Computed values

crystal & symmetry & case & theory & remark & result \\
\hline
BaTa$_4$O$_6$ & P4/mmm & Sr substitutional on Ba (SrBa), on 1 of 4 sublattice sites & GAM & - & DOS within ~0.4 eV of E$_F$ 0.206 states/eV per atom \\
B2 ScZn & - & (110)-oriented surface, thickness t = 9.3 Å & DFT (r2SCAN) & - & electron work function 3.87 eV \\
SrAu$_2$Al & Cmcm & - & DFT (r2SCAN) & - & computed electronic band gap 0.00 eV \\
CsRbHOCl & Cm & neutral H vacancy (VH), periodic cell with 30 atoms & hybrid DFT (HSE06) & doubtful: the cell isn't fully relaxed & computed largest gap near E$_F$ 3.413 eV; computed HOMO-LUMO energy gap ΔE$_{HL}$ 3.413 eV; total spin magnetic moment of the cell 1 μ_B; largest local spin magnetic moment μ$_{spin}$ 0.940 μ_B \\
PtNi$_3$ & R$\bar{3}$m & (11$\bar{2}$0)-oriented surface, thickness t = 7.8 Å & DFT-LDA & doubtful: it includes the strain energy of another functional's geometry & E$_{surf}$ 2.91 J m-2 \\
Fe$_3$PdPtNi$_2$ & P$\bar{1}$ & - & HSE03 & doubtful: it includes the strain energy of another functional's geometry & E$_{mix}$ (ref. Fe$_3$Pt$_2$Ni$_2$ and Fe$_3$Pd$_2$Ni$_2$, both C2/m) -2.585 meV per atom \\
Zr$_3$Pt$_4$Sb$_4$ & I$\bar{4}$2m & neutral Sb-on-Zr antisite (SbZr) (site 1 of 2), 33-atom cell, chemical potentials of the pure elements & hybrid DFT (HSE06) & doubtful: it includes the strain energy of another functional's geometry & E$_{form}$ 3.42 eV \\
Sc$_2$Co$_3$In & P6$_3$/mmc & - & DFT (PBEsol) & doubtful & magnetic moment 0.34 μB per atom \\
Fe$_5$Co$_6$Ga & Immm & - & SevenNet-l3i5 (machine-learned potential) & - & lowest zone-center optical phonon frequency (negative if imaginary) -53.80 cm^-1 \\
YF$_3$ & P$\bar{3}$c1 & (0001)-oriented surface, thickness t = 6.9 Å & hybrid DFT (HSE06) & - & average nearest-neighbor distance ⟨d$_{NN}$⟩ 2.277 Å; height difference between the highest and lowest nuclei in the film 5.771 Å; minimum interatomic distance 2.229 Å \\
Sr$_2$YS$_3$ & P$\bar{3}$m1 & - & DFT (PBEsol) & - & DOS within ~0.2 eV of E$_F$ 0.243 states/eV per atom; shear modulus (VRH average) 43.50 GPa; VRH Young's modulus 107.5 GPa; second-order elastic constant C$_{11}$ 121.5 GPa; second-order elastic constant C$_{12}$ 33.05 GPa; second-order elastic constant C$_{13}$ 46.82 GPa \\
Y$_3$O & P6$_3$22 & - & DFT (r2SCAN) & - & cell parameter a 6.193 Å; c 5.636 Å \\